## amorphous 10:1:1 indium-gallium-zinc oxide, In atom (bonded to 5 O; to 6 O without the defect; 3.87 Å from the defect) at interstitial H (charge -1; as H on metal; nearest metals In at 1.7 Å, Zn at 2.2 Å, Ga at 3.0 Å, In at 3.1 Å and In at 3.5 Å)
r²SCAN results
remark: such values missed their lab check, which had only other elements; a learned potential made the glass; usually not the lowest form at this charge; includes a lasting rearrangement of the glass; the sign means little, as η is near 1
¹¹⁵In quadrupole coupling C_Q (eQV_zz/h): -335 MHz
EFG tensor asymmetry: 0.91

## the aqueous cleavage of the Si-O bond of Si(CH3)F2-OSiH3 (a cluster model of a low-k organosilicate) by H3PO4, 3 further explicit waters, etchant at 1 mol/L, associative path
PBE0-D3(BJ)/SMD//B3LYP-D4 results
remark: this method missed its lab check; in ωB97M-V/SMD it lies below a neighboring minimum, so is no barrier from that side
Gibbs free energy of TS3 (Si-O bond cleavage) relative to the separated reactants at 25 °C: 61.7 kJ mol⁻¹

## a single Ni adatom on W(110) under 3% of biaxial compression
GGA-PBEsol results
remark: the same calculation in r2SCAN+rVV10 missed its lab check on metal adatoms
adsorption energy relative to the free atom (negative = bound): -5.403 eV

## Ga2O3 (space group R-3c, #167), corundum-type structure, in tension along [2-1-10], other stresses relaxed
r²SCAN results
remark: past the first instability in r2SCAN
lowest normal-mode frequency of a small supercell at tensile strain ε = 11.6% (centre-of-mass translations omitted, negative for an unstable mode): 1.77 THz

## gas-phase formation of B(CH3)(NH2)2 and CH4 from B(CH3)2(NH2) and NH3 by protonolysis
PW6B95-D3(BJ)//ωB97X-D3(BJ) results
remark: the same calculation in ωB97M-V missed its lab check on activation energies
ΔH‡(298 K) relative to separated reactants on the singlet surface: 168.1 kJ mol⁻¹

## Ga on Hf's site near the interface of amorphous HfO2 on amorphous In3GaZn2O8, 2.0 Å into the amorphous HfO2 from interface 2, at a site bonded to 7 O
HSE results
remark: one site in one model; a metastable level; this method missed its lab check
ε(0/-1) − E_VBM, a-In3GaZn2O8: 0.82 eV
CTL (0/-1) depth below the a-In3GaZn2O8 CBM: 1.44 eV
ε(0/-1) − E_VBM, a-HfO2: 0.77 eV
CTL (0/-1) depth below the a-HfO2 CBM: 4.79 eV

## NH3 adsorbed on Mo(110) precovered with 1.1 PhMe per nm², 1.75 nm² cell
optB88-vdW//rev-vdW-DF2 results
remark: the same calculation in rev-vdW-DF2 missed its lab check on clean surfaces
energy of adsorption (negative = exothermic): -0.94 eV

## LaCl3(10-10), reaction La(THF)2* + 3 Cl* → La vacancy + LaCl3(THF)2(g) at a top La atom (originally bonded to 8 Cl), 1.96 nm² cell
HSE06-D3(BJ)//r2SCAN+rVV10 results
remark: not checked against measurements; a state may be metastable
energy change on desorption of the etch product: 4.47 eV

## indium vacancy near the interface between Al2O3 and As-terminated In0.5Ga0.5As(001), 8.4 Å into the In0.5Ga0.5As from interface 2, the lower As-terminated (001) face of In0.5Ga0.5As against Al2O3, at a site bonded to 4 As
r²SCAN results
remark: one site in one model; one charge is only metastable; the defect moves or rebonds away from this site; not converged with the cell's size; the same calculation in HSE06 missed its lab check
+3/+1 trap level above the In0.5Ga0.5As valence band edge: -0.15 eV
+2/+1 trap level above the In0.5Ga0.5As valence band edge: -0.36 eV
+1/0 trap level above the In0.5Ga0.5As valence band edge: 0.43 eV

## O vacancy decorated with two H atoms in amorphous InGaZnO4 quenched at 3 K/ps, mean over sites
DD-PBE0 + transition-state theory with r2SCAN prefactors results
remark: a learned potential made the glass; not checked against measurements; in r2SCAN it would probably ionise first at some sites
log10(k/s⁻¹) of the lowest-barrier metal-to-metal H hop at 100 °C, q = 0: 3.5

## wurtzite AlN, pair made of a substitutional B impurity at the Al site and a N self-interstitial (B_Al–N_i), charge 0, spin 1/2, about Cs symmetry, nucleus: N with 1 B at 1.64 Å and 3 Al at 1.91 to 1.95 Å, 2.59 Å from the atom with the most spin, mean of 2 alike
HSE results
p-orbital spin population in the atom's PAW sphere: 0.017 electrons

## first transition state for hydrolysis of the Si-Ge bond of the SiGe cluster model SiH2(GeH3)-GeH3 in aqueous solution, 6 further explicit waters, in pure water, associative path; at this point: Si-O forms and 2 H transfers
ωB97M-V/SMD//B3LYP-D4 results
Si-Ge WBO (bond to leaving group): 0.96
IAO net charge q(Si) of the central atom: 0.58 e
charge of the departing Ge atom in the intrinsic atomic orbital basis: 0.17 e
Wiberg bond index of the forming Si–O bond: 0.38

## hydroxylated α-Al2O3(0001), with 15.3 bridging OH per nm², band of the antisymmetric Al-O stretch of OH bonded to two Al (mixed with the bend of OH bonded to two Al; one mode per cell) at the reacting site before the step O-H* + (O)2HfCl2* → (O)3HfCl* + HCl (earlier: HfCl4 binds at O-H and loses Cl as HCl, then the grafted group loses Cl as HCl to another O-H), 1.4 nm² cell
r2SCAN+rVV10 results
remark: not checked against measurements; less sure, as it couples to atoms that were held
I_IR per cell (E ⊥ surface): 1.8 km/mol

## diamond-cubic Ge (space group Fd-3m, #227), vanadium interstitial defect, at the measured lattice, charge +1, spin 2, about Td symmetry, nucleus: Ge with 4 Ge at 2.45 to 2.51 Å and 1 V at 2.85 Å, 2.85 Å from the atom with the most spin, mean of 6 alike
HSE results
remark: a mean over unlike nuclei or directions
Voronoi spin population of the atom: 0.064 electrons
p-orbital spin population in the atom's PAW sphere: 0.018 electrons
N_d↑ − N_d↓ in the atom's PAW sphere: 0.004 electrons

## h-BN (space group P63/mmc), B on N's site next to a vacancy of N, at the measured lattice, charge 0, spin 1/2, about Cs symmetry, nucleus: N with 3 B at 1.39 to 1.44 Å, 2.51 Å from the atom with the most spin
DD-PBE0 on HSE06 geometries results
¹⁴N Fermi contact hyperfine constant: 0.78 MHz
¹⁴N anisotropic hyperfine constant b (A∥ = a + 2b): 2.07 MHz
¹⁴N quadrupole coupling constant e²qQ/h: -0.99 MHz
Voronoi spin population of the atom: 0.037 electrons

## α-cristobalite SiO2(101) with 4.9 single silanols per nm², band of the antisymmetric C-H stretch of CH3 bonded to Si (6 modes per cell) at the reacting site before the step O-SiMe3* + ZrCp(NMe2)3 → O-Zr(C5H5)(NMe2)2* + SiMe3(NMe2) (earlier: SiMe3(NMe2) binds at O-H and loses NMe2 as HNMe2), 1.6 nm² cell
r2SCAN+rVV10 results
remark: not checked against measurements
I_IR per cell (E ⊥ surface): 17 km/mol